{"compound": "Ga₂Ru₃Mn₄", "space_group": "#2", "method": "r²SCAN", "shear modulus [GPa]": 65, "Young's modulus [GPa]": 170}
{"compound": "L12 FeNi3", "space_group": "Pm-3m", "method": "r²SCAN", "shear modulus [GPa]": 105, "Young's modulus [GPa]": 270}
{"compound": "Mo₄W₃Nb₂", "space_group": "#164", "method": "r²SCAN", "shear modulus [GPa]": 121, "Young's modulus [GPa]": 315}
{"compound": "Cd24Zn7NiO32", "space_group": "Cm", "method": "r²SCAN", "shear modulus [GPa]": 19, "Young's modulus [GPa]": 54}
{"compound": "LiBaGe2", "space_group": "Pnma", "method": "r2SCAN+rVV10", "shear modulus [GPa]": 28, "Young's modulus [GPa]": 68}
{"compound": "In₂Ru", "space_group": "#123", "method": "r²SCAN", "shear modulus [GPa]": 60, "Young's modulus [GPa]": 154}
{"compound": "LiTi2V3O8", "space_group": "R-3m", "method": "r2SCAN+U", "shear modulus [GPa]": 68, "Young's modulus [GPa]": 179}
{"compound": "TlDy₂N", "space_group": "#194", "method": "r²SCAN", "shear modulus [GPa]": 53, "Young's modulus [GPa]": 133}
{"compound": "MnP-type palladium monosilicide", "method": "r²SCAN", "shear modulus [GPa]": 67, "Young's modulus [GPa]": 178}
{"compound": "VMgBiO₅", "space_group": "#14", "method": "r2SCAN+U", "shear modulus [GPa]": 44, "Young's modulus [GPa]": 111}
{"compound": "HfNi₁₆Si₁₅O₄₈", "space_group": "#1", "method": "r2SCAN+U", "shear modulus [GPa]": 63, "Young's modulus [GPa]": 159}
{"compound": "Y₃N₂", "space_group": "#164", "method": "r2SCAN+D4", "shear modulus [GPa]": 57, "Young's modulus [GPa]": 145}
{"compound": "Mn₇MgBa₁₆I₄₈", "space_group": "#2", "method": "r2SCAN+U+rVV10", "shear modulus [GPa]": 9, "Young's modulus [GPa]": 24}
{"compound": "Sc₂PTe", "space_group": "#166", "method": "r²SCAN", "shear modulus [GPa]": 57, "Young's modulus [GPa]": 139}
{"compound": "Zr4GaC2", "space_group": "Cmcm", "method": "r²SCAN", "shear modulus [GPa]": 103, "Young's modulus [GPa]": 255}
{"compound": "Pb₂CdGd", "space_group": "#123", "method": "r²SCAN", "shear modulus [GPa]": 22, "Young's modulus [GPa]": 60}
{"compound": "Pr7TiNi8Bi8", "space_group": "F-43m", "method": "r²SCAN", "shear modulus [GPa]": 42, "Young's modulus [GPa]": 108}
{"compound": "Ba3CuGa2", "space_group": "C2/c", "method": "GGA-PBEsol", "shear modulus [GPa]": 13, "Young's modulus [GPa]": 33}
{"compound": "MoIrSb₄C₆O₆F₂₆", "space_group": "#1", "method": "r2SCAN+rVV10", "shear modulus [GPa]": 8, "Young's modulus [GPa]": 20}
{"compound": "NiNb", "space_group": "#166", "method": "r2SCAN+rVV10", "shear modulus [GPa]": 99, "Young's modulus [GPa]": 257, "experiment": "NiNb (amorphous): Young's modulus 129 GPa"}
{"compound": "Sn₃Ge₈VTe₁₂", "space_group": "#8", "method": "r2SCAN+rVV10", "shear modulus [GPa]": 24, "Young's modulus [GPa]": 60}
{"compound": "Zr₆O", "space_group": "#162", "method": "r²SCAN", "shear modulus [GPa]": 55, "Young's modulus [GPa]": 142}
{"compound": "GaFe₇", "space_group": "#123", "method": "r²SCAN", "shear modulus [GPa]": 58, "Young's modulus [GPa]": 157}
{"compound": "Pt₄Ni₄Fe", "space_group": "#139", "method": "r²SCAN", "shear modulus [GPa]": 103, "Young's modulus [GPa]": 268}